- PdCeKSe₃ (P2₁/m, no. 11): r2SCAN+rVV10 spectral width of the indefinite-permittivity range 0.12 eV, average interband ε₂ between 800 and 2500 nm 5.7
- Cu₂Th (P6/mmm, no. 191): DFT-r2SCAN spectral width of the indefinite-permittivity range 0.00 eV, average interband ε₂ between 800 and 2500 nm 45